Simulation summary

HISS predicts that the (11-20) surface of Zr2GaC in R3m (8.2 Å film) has an electronic DOS in a window of about ±0.2 eV centered on the Fermi energy of 0.482 states/eV per atom. r2SCAN+SOC predicts that the (100) surface plane of Ir1 La1 P1 Rh1 Sn1 in P4/nmm (6.2 Å slab) has an electronic DOS in a window of about ±0.2 eV centered on the Fermi energy of 0.581 states/eV per atom. SG4 gives Ti3MoGa2 in Cmmm an electronic DOS in a window of about ±0.2 eV centered on the Fermi energy of 0.421 states/eV per atom. vdW-DF2 gives a slab model of the (11-20) surface of Cu3 Sr1 (ca. 10 Å thick, outermost copper exchanged for silver) (remark: doubtful) an electronic DOS in a window of about ±0.2 eV centered on the Fermi energy of 0.415 states/eV per atom. DFT-PBEsol predicts that the (001) surface of Te in Pm-3m (9.5 Å film) (remark: doubtful) has an electronic DOS in a window of about ±0.2 eV centered on the Fermi energy of 0.719 states/eV per atom. DFT-PBEsol gives the (11-20) surface plane of Cu1 Te2 Zn1 in P3m1 (4.1 Å slab) an electronic DOS in a window of about ±0.2 eV centered on the Fermi energy of 0.480 states/eV per atom. HLE17 predicts that Al3 Ir2 Rh1 Zr3 in P-62m has an electronic DOS in a window of about ±0.2 eV centered on the Fermi energy of 0.632 states/eV per atom. DFT-r2SCAN gives the (11-20) surface plane of Ba4 Cu1 Ir1 Zn2 in P-6m2 (6.6 Å slab) an electronic DOS in a window of about ±0.2 eV centered on the Fermi energy of 0.841 states/eV per atom. r2SCAN+D3(BJ) gives a free-standing 2D crystal of Mo1 Re1 S6 Ti1 in Cm (layer count 1) an electronic DOS in a window of about ±0.2 eV centered on the Fermi energy of 0.180 states/eV per atom. DFT-PBEsol gives Fe2 Rh1 Zr3 in P4/mmm an electronic DOS in a window of about ±0.2 eV centered on the Fermi energy of 0.631 states/eV per atom, a spin polarization around the Fermi energy of 44.43 %, a Voigt–Reuss–Hill shear modulus of 52.00 GPa, an isotropic Young's modulus in the Voigt–Reuss–Hill (VRH) scheme of 141.3 GPa, a C11 of 257.9 GPa and a C12 of 115.4 GPa. HSE12 predicts that YCo2BGe in I4mm has an electronic DOS in a window of about ±0.2 eV centered on the Fermi energy of 0.286 states/eV per atom. DFT (LDA) gives a free-standing 2D crystal of h-W2N3 (2L) an electronic DOS in a window of about ±0.2 eV centered on the Fermi energy of 0.423 states/eV per atom.